First-principles data

[hybrid DFT (HSE06)] SrIrZn₂ (No. 160), -3% (0001) biaxial strain: lowest zone-center optical phonon frequency (negative if imaginary) = 65.84 cm^-1
[r2SCAN+D4] Cs₂SiS₃ (No. 12): lowest zone-center optical phonon frequency (negative if imaginary) = 28.38 cm^-1, mean clamped-ion dielectric constant = 3.318, direction-averaged n(0) = 1.821